Computed values

formula & system & method & energy of mixing from GeTe and GeS as such sheets [meV/atom] \\
\hline
Ge$_{6}$S$_{5}$Te & 2D sheet & SevenNet-0 (machine-learned potential) & 14.59 \\